First-principles data

* c-BN, N antisite on the B site (N$_{B}$), charge +1, spin 1/2, about C3v symmetry, nucleus: B with 4 N at 1.55 to 1.57 Å, 3.79 Å from the atom with the most spin, mean of 3 alike: PBEsol on HSE06 geometries isotropic ¹¹B hyperfine coupling constant 3.81 MHz, A$_{dip}$(¹¹B) (A∥ = A$_{iso}$ + 2A_dip) 0.73 MHz, nuclear quadrupole coupling constant of ¹¹B 0.10 MHz, Voronoi spin population of the atom 0.005 electrons